Calculated properties

Compound & Theory & Length of the Zn-C bond to the dissociating ligand before dissociation [Å] & Total WMBO to the leaving ligand & Relaxed force constant of the cleaved bond, before cleavage [N/m] & net Bader charge on the leaving group in the reactant [e] & Vertical electronic dissociation energy (unrelaxed fragments) [kJ/mol] \\
\hline
gas-phase reaction ZnMe(iPr) → ZnMe + iPr & PBE0-D3(BJ) & 1.952 & 0.53 & 209 & -0.39 & 300 \\